DFT results

r²SCAN+rVV10 with HSE06 band edges gives S on the Cd site in CdS (space group P6_3mc) (2b site at fractional coordinates 1/3, 2/3, 0.25, optimal growth conditions for forming this defect) a defect formation energy ΔHD,q (q = +2, EF = EV) of 1.19 eV, a defect formation energy ΔHD,q (q = +1, EF = EV) of 1.35 eV, a defect formation energy ΔHD,q (q = 0, EF = EV) of 2.09 eV, a defect formation energy ΔHD,q (q = -1, EF = EV) of 3.83 eV and a defect formation energy ΔHD,q (q = -2, EF = EV) of 5.75 eV.
r²SCAN+rVV10 with HSE06 band edges predicts that interstitial Mg in BaMg2P2 (space group P-3m1) (growth conditions giving the lowest defect formation energy) (remark: further charges may be stable) has a defect formation energy ΔHD,q (q = +2, EF = EV) of -1.73 eV, a defect formation energy ΔHD,q (q = +1, EF = EV) of -0.05 eV and a defect formation energy ΔHD,q (q = 0, EF = EV) of 1.71 eV.
r²SCAN with HSE06 band edges predicts that N on Se's site in CoPSe (space group Pbca) (in the growth that favours it most) (remark: further charges may be stable) has a defect formation energy ΔHD,q (q = 0, EF = EV) of 3.30 eV and a defect formation energy ΔHD,q (q = -1, EF = EV) of 3.88 eV.
r²SCAN+rVV10 with HSE06 band edges gives a N substitutional on S in ordered GeSe0.5S0.5 (space group Pmc2_1) (growth conditions giving the lowest defect formation energy) (remark: further charges may be stable) a defect formation energy ΔHD,q (q = +1, EF = EV) of 2.42 eV, a defect formation energy ΔHD,q (q = 0, EF = EV) of 2.30 eV and a defect formation energy ΔHD,q (q = -1, EF = EV) of 2.62 eV.
r²SCAN+rVV10 with HSE06 band edges predicts that N on Te's site in Ag2Ga2TeSe3 (space group C2) (in the growth that favours it most) has a defect formation energy ΔHD,q (q = 0, EF = EV) of 3.12 eV and a defect formation energy ΔHD,q (q = -1, EF = EV) of 3.16 eV.
r²SCAN+rVV10 with HSE06 band edges predicts that a K vacancy in K8At5Br3 (space group R-3m) (18h site at (0.16, 0.84, 0.59), under the most favorable growth conditions for the defect) has a defect formation energy ΔHD,q (q = +1, EF = EV) of -0.06 eV, a defect formation energy ΔHD,q (q = 0, EF = EV) of 0.42 eV and a defect formation energy ΔHD,q (q = -1, EF = EV) of 2.05 eV.
r²SCAN+rVV10 with HSE06 band edges gives the H interstitial in chalcopyrite In0.5Ga0.5As (growth conditions giving the lowest defect formation energy) (remark: further charges may be stable) a defect formation energy ΔHD,q (q = +1, EF = EV) of 1.31 eV and a defect formation energy ΔHD,q (q = -1, EF = EV) of 2.90 eV.
r²SCAN with HSE06 band edges predicts that the H interstitial in Rb2ThF6 (space group P-62m) (growth conditions giving the lowest defect formation energy) has a defect formation energy ΔHD,q (q = +1, EF = EV) of -3.25 eV, a defect formation energy ΔHD,q (q = 0, EF = EV) of 3.21 eV and a defect formation energy ΔHD,q (q = -1, EF = EV) of 8.60 eV.